Crystal  Space group  Case  Method  Remark  Result
MgZnO2  Pmc21  Be on Mg's site, an ordered alloy  HSE06 hybrid DFT  this charge state isn't settled  nearest-neighbour Be–O distance, charge state +2 1.59 Å; displacement of Be from the lattice site in charge state +2 0.29 Å; nearest-neighbour Be–O distance, charge state 0 1.70 Å; displacement of Be from the lattice site in charge state 0 0.04 Å
HfZrO4  P21, monoclinic  Be_{Zr} center, atomically ordered alloy  DD-RSH-CAM  -  nearest-neighbour Be–O distance, charge state +3 1.62 Å; displacement of Be from the lattice site in charge state +3 0.91 Å; nearest-neighbour Be–O distance, charge state +2 1.65 Å; displacement of Be from the lattice site in charge state +2 0.68 Å; nearest-neighbour Be–O distance, charge state -2 1.55 Å; displacement of Be from the lattice site in charge state -2 1.07 Å